compound, case, method, result
third transition state in the aqueous cleavage of the Ge-O bond of Ge(OH)3-OSiH3 (a cluster model of SiGe's oxide) by H3PO4, "4 further explicit waters, etchant at 1 mol/L, associative path; at this point: Ge-O breaks", ωB97M-V/SMD//B3LYP-D4, WBI of the Ge–O bond to the leaving group 0.17; intrinsic atomic orbital (IAO) charge on the Ge center 1.77 e; leaving-oxygen IAO charge -0.89 e
first transition state in the aqueous cleavage of the Ge-O bond of Ge(OH)3-OSiH3 (a cluster model of SiGe's oxide) by F⁻, "6 further explicit waters, etchant at 1 mol/L, associative path; at this point: Ge-F forms", ωB97M-V/SMD//B3LYP-D4, WBI of the Ge–O bond to the leaving group 0.64; intrinsic atomic orbital (IAO) charge on the Ge center 1.74 e; leaving-oxygen IAO charge -0.98 e; Wiberg bond index (WBI) for the incipient Ge–F bond 0.15
second intermediate in the aqueous cleavage of the Ge-O bond of Ge(OH)3-OSiH3 (a cluster model of SiGe's oxide) by OH⁻, "6 further explicit waters, etchant at 1 mol/L, associative path; at this point: adduct", ωB97M-V/SMD//B3LYP-D4, WBI of the Ge–O bond to the leaving group 0.52; intrinsic atomic orbital (IAO) charge on the Ge center 1.71 e; leaving-oxygen IAO charge -1.00 e
second intermediate in the aqueous cleavage of the Ge-O bond of Ge(OH)3-OSiH3 (a cluster model of SiGe's oxide) by HF, "no further explicit waters, etchant at 1 mol/L, associative path; at this point: adduct", ωB97M-V/SMD//B3LYP-D4, "WBI of the Ge–O bond to the leaving group 0.25; intrinsic atomic orbital (IAO) charge on the Ge center 1.80 e; leaving-oxygen IAO charge -0.83 e; WBI(Ge–F, new bond) 0.56"
third transition state in the aqueous cleavage of the Ge-O bond of GeF3-OSi(OH)3 (a cluster model of a silicate of Ge) by F⁻, "3 further explicit waters, etchant at 1 mol/L, associative path; at this point: 2 H transfers", ωB97M-V/SMD//B3LYP-D4, WBI of the Ge–O bond to the leaving group 0.45; intrinsic atomic orbital (IAO) charge on the Ge center 1.83 e; leaving-oxygen IAO charge -0.93 e
intermediate in the aqueous cleavage of the Ge-O bond of Ge(OH)3-OH by HF with H3O⁺, "3 further explicit waters, etchant at 1 mol/L, its parts already together, associative path; at this point: adduct", ωB97M-V/SMD//B3LYP-D4, "WBI of the Ge–O bond to the leaving group 0.41; intrinsic atomic orbital (IAO) charge on the Ge center 1.79 e; leaving-oxygen IAO charge -0.69 e; WBI(Ge–F, new bond) 0.51"